compound; space group; functional; unscreened Drude plasma energy [eV]; lowest volume plasmon energy E_p [eV]; plasmonic figure of merit −ε′/ε″ at 633 nm; absorptance averaged over the solar spectrum in the opaque limit [%]; light transmittance τ_v of a 10 nm layer [%]; width of the photon-energy range with hyperbolic dispersion [eV]
La₃Ir₈Sn intermetallic; R3m, No. 160; r²SCAN; 2.37; 13.15; 0.35; 35; 17; 0.00